a-InGaZnO₄ model prepared by cooling at 3 K/ps, O atom (bonded to 2 In and 2 Zn; 3.70 Å from the defect) at an O vacancy holding one H (charge -1; as H on metal; the missing O was bonded to 3 In; nearest metals In at 1.6 Å, In at 2.1 Å, In at 2.2 Å, Ga at 2.9 Å and Ga at 3.5 Å)
functional: DFT (r2SCAN)
remark: such values missed their lab check; a learned potential made the glass; metals trap two of the electrons, and in HSE06 such forms are almost never as stable as charge +1
¹⁷O C_Q: 2.76 MHz
EFG asymmetry parameter η: 0.67